When Al4PN3 [Pm-3m] is calculated with HSE06 (remark: doubtful: the cell and its end members may not have kept one structure), the mixing energy relative to AlN and AlP in the Fm-3m structure is 597.6 meV per atom.